Calculated properties

Zr3NiCu4 (space group P4/mmm) by r2SCAN meta-GGA → atomic volume 15.6 Å³/atom
CdHg3K8Te4 (space group P4mm), spin polarisation off by r2SCAN+rVV10 → atomic volume 34.5 Å³/atom
Ir8As8Te3Se5 (space group R3) by r2SCAN+rVV10 → atomic volume 18.4 Å³/atom
Nb3Lu2N (space group P4/nmm) by r2SCAN meta-GGA → atomic volume 18.1 Å³/atom
BiSb3S6 (space group P21/m) by r2SCAN+rVV10 → atomic volume 25.0 Å³/atom
V11Gd12O36 (space group P-1) by r2SCAN meta-GGA → atomic volume 11.6 Å³/atom
TaCaO3 (space group Pnma) by r2SCAN meta-GGA → atomic volume 12.2 Å³/atom
Zn3Sr4Si20 (space group Pm-3n) by r2SCAN meta-GGA → atomic volume 20.4 Å³/atom